Calculated properties

[r²SCAN] MnSe2 [Fd-3m]: net magnetization = 1.00 μB per atom [lab value: MnSe2 (P-3m1): saturation moment per atom = 1.3 μB (monolayer, film, approximate, MBE-grown on GaSe-seeded GaAs)]
[LDA] rhombohedral Mn2Te3 [No. 167], +0.8% biaxial strain in the (0001) plane: net magnetization = 0.00 μB per atom